Simulation summary

Ag2AlSnS4 (I-4, #82) by r²SCAN → Ag 4d PDOS at E_F (states/eV/Ag atom) 0.025, Al 3p PDOS at E_F (states/eV/Al atom) 0.031, Sn 5s PDOS at E_F (states/eV/Sn atom) 0.34, Sn 5p PDOS at E_F (states/eV/Sn atom) 0.003, S 3p PDOS at E_F (states/eV/S atom) 0.18
La3Ni4P4O2 (I4/mmm, #139) by r²SCAN → La 5d PDOS at E_F (states/eV/La atom) 0.27, La 4f PDOS at E_F (states/eV/La atom) 0.053, Ni 3d PDOS at E_F (states/eV/Ni atom) 0.57, P 3p PDOS at E_F (states/eV/P atom) 0.36, O 2p PDOS at E_F (states/eV/O atom) 0.023
TiPdAg (I4mm) by r²SCAN → Ti 3d PDOS at E_F (states/eV/Ti atom) 1.02, Pd 4d PDOS at E_F (states/eV/Pd atom) 0.13, Ag 4d PDOS at E_F (states/eV/Ag atom) 0.036
BaIr3Si7 (R-3c, #167) by r²SCAN → Ba 5d PDOS at E_F (states/eV/Ba atom) 0.22, Ir 5d PDOS at E_F (states/eV/Ir atom) 0.27, Si 3p PDOS at E_F (states/eV/Si atom) 0.22
Ca2MgPd4Si3 (P-4m2) by r²SCAN → Ca 3d PDOS at E_F (states/eV/Ca atom) 0.44, Pd 4d PDOS at E_F (states/eV/Pd atom) 0.27, Si 3p PDOS at E_F (states/eV/Si atom) 0.70
Sr3MgAl8 (R3m, #160) by r²SCAN → Sr 4d PDOS at E_F (states/eV/Sr atom) 0.48, Al 3p PDOS at E_F (states/eV/Al atom) 0.39
YNb2Ru2 (I4/mmm, #139) by r²SCAN → Y 4d PDOS at E_F (states/eV/Y atom) 0.55, Nb 4d PDOS at E_F (states/eV/Nb atom) 0.61, Ru 4d PDOS at E_F (states/eV/Ru atom) 0.41
DyCr2Ge2 (I4/mmm, #139) by r²SCAN → Dy 5d PDOS at E_F (states/eV/Dy atom) 0.43, Cr 3d PDOS at E_F (states/eV/Cr atom) 0.51, Ge 4s PDOS at E_F (states/eV/Ge atom) 0.020, Ge 4p PDOS at E_F (states/eV/Ge atom) 0.21